Simulation summary

* Ir3Ta (#194): DFT (r2SCAN) formation enthalpy -0.74 eV atom⁻¹
* Pt5RhY2 (#98): DFT (PBE) mean atomic volume 17.4 Å^3/atom
* MoIr2O6 (#149): DFT (r2SCAN) mean atomic volume 10.6 Å^3/atom
* InCu2Pd2Ho (#44), non-spin-polarized: DFT (r2SCAN) formation enthalpy -0.57 eV atom⁻¹
* AgNa2O2 (#71): DFT (r2SCAN) max. atomic moment 0.37 μ_B, magnetic polarization J 0.00 T, E(lowest non-FM order) − E(FM) -16 meV per magnetic atom
* Cu2BaO2 (#141): DFT (r2SCAN) K0 76 GPa
* SrSO4 (#63): hybrid DFT (HSE06) calculated energy gap 7.72 eV
* beta-ZrI2: r²SCAN+rVV10 mass density 5.94 g/cm^3, energy relative to competing phases -57 meV per atom, cohesive energy Ec 4.01 eV atom⁻¹
* MnZr5Ge3 (#189): DFT (r2SCAN) mass density 7.09 g/cm^3, cohesive energy Ec 5.43 eV atom⁻¹, total density of states (TDOS) at EF 0.449 per eV per atom
* ZrHoS2 (#194): DFT (PBE) K0 114 GPa
* I2O5 (#43): r²SCAN+D4 formation enthalpy -0.25 eV atom⁻¹ [experimental value: I2O5 (P21/c): formation enthalpy = -158.07 kJ/mol, or -0.23404 eV/atom (298 K)]
* CaLi3SiN3 (#12): DFT (r2SCAN) net magnetization 0.00 μB/atom
* ZnNa2S2 (#122): r²SCAN+rVV10 formation enthalpy -1.16 eV atom⁻¹
* AlBiCs2O4 (#31): DFT (r2SCAN) net magnetization 0.00 μB/atom
* Be3B2O6 (#157): DFT (r2SCAN) formation enthalpy -2.79 eV atom⁻¹ [experimental value: Be3B2O6 (phase not stated): formation enthalpy = -3134 kJ/mol (298 K)]
* Cs3P7 (#146): r²SCAN+rVV10 mass density 2.96 g/cm^3, energy relative to competing phases 71 meV per atom, cohesive energy Ec 3.20 eV atom⁻¹